First-principles data

Crystal & Space group & Functional & Result \\
\hline
In1 Rh6 V1 & P4/mmm, no. 123 & optB88-vdW & DOS within ~0.2 eV of E_F 0.978 states/eV per atom \\
Pd2 Pt1 Tl1 & P4/mmm, no. 123 & DFT (r2SCAN) & DOS within ~0.2 eV of E_F 0.812 states/eV per atom; average Fermi velocity 3.590 10⁵ m/s; G_Hill 39.43 GPa; VRH Young's modulus 109.6 GPa; elastic modulus C11 197.3 GPa; elastic modulus C12 147.0 GPa \\